Computed values

At the DFT-HSE06 level, DyCuSn [P63/mmc, hexagonal] shows a undoped conductivity over relaxation time (a, 300 K) of 280 ×10¹⁸ per Ω m s, a undoped conductivity over relaxation time (a, 600 K) of 280 ×10¹⁸ per Ω m s, a undoped conductivity over relaxation time (a, 900 K) of 280 ×10¹⁸ per Ω m s, a undoped conductivity over relaxation time (c, 300 K) of 120 ×10¹⁸ per Ω m s, a undoped conductivity over relaxation time (c, 600 K) of 120 ×10¹⁸ per Ω m s and a undoped conductivity over relaxation time (c, 900 K) of 120 ×10¹⁸ per Ω m s.
According to HSE06+SOC, CuAu-ordered Ga0.5Al0.5As [P-4m2, tetragonal] has a undoped conductivity over relaxation time (a, 900 K) of 0.00015 ×10¹⁸ per Ω m s and a undoped conductivity over relaxation time (c, 900 K) of 0.00013 ×10¹⁸ per Ω m s.